Simulation summary

Task: estimate the r2SCAN+rVV10 result for the reaction HfCl4 → HfCl3* + Cl* at a full inhibitor layer of ethanol (bound by EtOH → C2H5O* + ½ H2; 5.7 per nm²) on bare Ru(0001) surface (1.57 nm² supercell) (remark: not checked against measurements; a higher saddle may lie on the way; from a constrained structure, not a true saddle; the inhibitors move aside, over an unknown barrier; the top may be a constrained point on the way into the layer).
Answer: E_TS − E(separated reactants) 0.14 eV and increase in TS energy caused by the inhibitor, relative to the uninhibited surface, each at its best site 2.95 eV

Task: estimate the PBEsol result for a 5-atom Ag cluster on bare β-Si3N4(0001) (unreacted with the surface) (remark: the same calculation in r2SCAN+rVV10 missed its lab check; the surface is metastable, as it has a lower form; the flat form isn't level).
Answer: energy of the heaped or upright form less the flat-lying form 0.07 eV

Task: estimate the optB88-vdW//rev-vdW-DF2 result for the dissociation of MoO(H2O)(NH)* into MoO(NH)* and H2O* on Mo/N-terminated β-Mo2N(001) (remark: the same calculation in rev-vdW-DF2 missed its lab check).
Answer: forward activation barrier from the adsorbed reactant 0.55 eV

Task: estimate the r2SCAN result for an In atom (with a share of the trapped electrons; neighbours O at 2.10, 2.18, 2.35 and 2.52 Å; nearest metal Ga at 2.77 Å; 2.86 Å from the defect) at interstitial H (charge -1; as a hydroxyl; nearest metals Ga at 2.4 Å, Zn at 2.6 Å, Ga at 2.6 Å, Ga at 2.6 Å and In at 2.9 Å) in amorphous indium gallium zinc oxide with an atomic ratio of In:Ga:Zn = 2:1:1 (remark: such values missed their lab check, which had only other elements; a learned potential made the glass; the structure isn't a minimum in HSE06; metals trap two of the electrons, and in HSE06 such forms are almost never as stable as charge +1; includes a lasting rearrangement of the glass).
Answer: ¹¹⁵In quadrupolar coupling constant C_Q -404 MHz and asymmetry parameter η of the electric field gradient tensor 0.39

Q: What does r2SCAN give for rock salt Al0.75Sc0.25N with Mg on 12.5% of the cation sites and compensating vacancies on 4.17% of the N sites (stress-free, one quasi-random Al30Sc12Mg6N46 cell) (remark: the same calculation in r2SCAN+rVV10 missed its lab check)?
A: The ΔE vs. wurtzite (B4) is 89.5 meV per formula unit.

Task: estimate the scalar-relativistic Hartree-Fock result for an isolated pair of neutral Sr and Sn atoms (lowest electronic state found, relative to the separate atoms) (remark: not checked against measurements).
Answer: energy relative to the separated atoms at R = 2.2 Å 4.394 eV, energy relative to the separated atoms at R = 2.4 Å 1.804 eV, energy relative to the separated atoms at R = 2.6 Å 0.250 eV and energy relative to the separated atoms at R = 2.8 Å -0.598 eV

Task: estimate the RPBE result for H trapped at a vacancy in Co (space group P63/mmc) (ferromagnetic, H next to 5 Co) (remark: rough, from a coarse k-mesh).
Answer: V_rel -2.0 Å^3

Task: estimate the HSE06 on r2SCAN+rVV10 geometries result for double-layer α-In2Se3 with an AbBcA lower layer (4-fold side down) and a BaCcB upper layer (4-fold side up) (stacking notation starts at the bottom, capitals mark anions) (remark: not checked against measurements; a layer's own planes slip at some shifts, so it may keep its form only by symmetry).
Answer: change in average atomic-site electrostatic potential from the bottom layer to the top layer 12.3 mV

Task: estimate the LAK on r2SCAN geometries result for an O atom (bonded to 1 In and 3 Zn; 2.91 Å from the defect) at interstitial H (charge -1; as H on metal; nearest metals Zn at 1.7 Å, Ga at 1.8 Å, Zn at 2.2 Å, Ga at 2.9 Å and Ga at 3.1 Å) in amorphous InGaZnO4 of low density (5.53 g/cm³) (remark: such values missed their lab check; a learned potential made the glass; usually not the lowest form at this charge; the sign means little, as η is near 1).
Answer: ¹⁷O quadrupolar coupling constant C_Q 1.55 MHz

Q: What does ωB97M-V//ωB97X-D3(BJ) give for gaseous AlFI2 (name: fluorodiiodoaluminium)?
A: The E(cation//cation) − E(cation//neutral) is -0.43 eV and the energy of the optimised anion relative to the vertically formed anion is -1.18 eV.

Q: What does transition-state theory on optB88-vdW//r2SCAN+rVV10 give for the reaction Hf(NMe2)4 → C8H23HfN4* + H* (by C-H scission; Hf(NMe2)4 = tetrakis(dimethylamido)hafnium) at a full inhibitor layer of hexanethiol (bound by HexSH → C6H13S* + ½ H2; 6.1 per nm²) on bare W(110) (1.48 nm² cell, gas at 10 Pa) (remark: not checked against measurements; from a constrained structure, not a true saddle; the inhibitors move aside, over an unknown barrier; with estimated vibrations)?
A: The Arrhenius activation energy of the surface reaction starting from the adsorbed state at 250 °C is 11.05 eV, the log10[k(250 °C)/s⁻¹] for the adsorbed precursor state reacting is -98.0 and the log10 of the reaction probability at 250 °C is -112.6.

Task: estimate the rev-vdW-DF2 result for P2* → 2 P* on Al/Rh-terminated RhAl(110) (remark: not checked against measurements; an adsorbate's atoms are at most weakly bonded to each other).
Answer: reaction energy relative to isolated adsorbed species, without coadsorbate interactions 0.32 eV

Task: estimate the HSE06 on r2SCAN geometries result for 3C-SiC (F-43m) containing 3.0×10²¹ cm⁻³ of substitutional Bi_Si (6.25% of the Si sublattice) (periodically repeated neutral dopants, lattice constants fixed at the undoped r2SCAN values, no SOC) (remark: not checked against measurements).
Answer: free-electron count per dopant 1 and theoretical band gap of the pristine host 2.223 eV

Q: What does r2SCAN-D4//ωB97X-D3(BJ) give for the gas-phase dissociation GaMe3(SMe2) → GaMe3 + Me2S (remark: not checked against measurements)?
A: The dissociation energy at 0 K is 0.60 eV.

Task: estimate the HSE06 on r2SCAN+rVV10 geometries result for an unsupported 8-cation-layer (110) slab cleaved from ferroelectric o-Hf0.5Zr0.5O2 (Pca21) (polar axis along c, alternating Hf and Zr planes, clean surfaces) (remark: not checked against measurements; the k-mesh can miss a band edge).
Answer: energy from the valence band maximum to the vacuum level (average of both surfaces) 6.51 eV, EA (average of both surfaces) 1.42 eV and theoretical band gap (counting any surface states) 5.10 eV

Task: estimate the RPBE//rev-vdW-DF2 result for H2(a) → 2 H(a) over Mo(110) predosed with Cl to 8.9 atoms/nm² (surface cell area 1.12 nm²).
Answer: forward activation barrier from the adsorbed reactant 0.83 eV and apparent activation energy relative to the gas-phase reactant 0.88 eV